First-principles data

Task: estimate the r²SCAN+rVV10 result for InNb3O8 in P-1.
Answer: K0 53 GPa

Q: What does r²SCAN give for BaAuSi in P213?
A: The K0 is 63 GPa.